Computed values

compound, symmetry, case, theory, remark, result
NiSi, Pnma, V on Ni's site, RPBE, not checked against measurements, "formation energy relative to that of V's most stable site (extreme Ni-rich limit, where a native defect costs no energy) 0.65 eV; formation energy relative to that of V's most stable site (extreme Si-rich limit, where a native defect costs no energy) 0.00 eV; formation energy relative to that of V's most stable site (chemical potentials midway between their two extremes) 0.00 eV"
intermetallic CuAl₂, "I4/mcm, #140", vanadium substitutional on aluminum, RPBE, not checked against measurements; it's magnetic in only some functionals, "formation energy relative to that of V's most stable site (extreme Cu-rich limit, where a native defect costs no energy) 0.00 eV; formation energy relative to that of V's most stable site (extreme Al-rich limit, where a native defect costs no energy) 0.24 eV; formation energy relative to that of V's most stable site (chemical potentials midway between their two extremes) 0.00 eV"